DFT results

According to DFT-r2SCAN, diffusion of interstitial I in RhSi (rhodium silicide) [Pnma] (at rest I takes a site of Si and pushes that atom out, at the highest saddle for diffusion in three dimensions, I next to 3 Rh and 3 Si, host Rh/Si displaced off the lattice sites) has a shortest I-Rh distance of 2.39 Å, a shortest I-Si distance of 2.66 Å, a distance of I from the nearest ideal Si site (a vacated one) of 1.06 Å and a distance of I from the nearest vacated Rh site of 1.3 Å.